Sr₁₁Ca [#123], neutral V_Sr defect (site 2 of 5), 24-atom supercell, Sr-rich conditions; LDA (remark: doubtful: it includes the strain energy of another functional's geometry); formation energy 1.65 eV